Simulation summary

Formula & System & Functional & Remark & C-H bond length, charge state 0 [Å] & ω_e of the C-H stretch, charge state 0 [1/cm] & Fundamental C-H stretch frequency (anharmonic), charge state 0 [1/cm] & Harmonic C–deuterium stretch wavenumber, q = 0 [1/cm] & C-D local vibrational mode (LVM) frequency with anharmonic correction, charge state 0 [1/cm] \\
\hline
C on Si's site with added H near the interface of nitrided SiO2 on the polar faces of 4H-SiC & 5.8 Å into the 4H-SiC from interface 1, the Si face, (0001), of 4H-SiC against nitrided SiO2 & r2SCAN & one site in one model; this method missed its lab check & 1.095 & 2875 & 2637 & 2111 & 1985 \\